{"compound": "Ni3CuZn4", "space_group": "I4/mmm", "system": "(101) surface", "method": "the study of adsorption in HSE06+D4 (starting from r2SCAN's structures)", "remark": "on one of two sides that nearly tie", "energy of adsorption of CH3 from the D4-corrected HSE06 hybrid functional [eV]": 0.49, "E_ads(H) − E_ads(CH3) (HSE06+D4) [eV]": -1.23}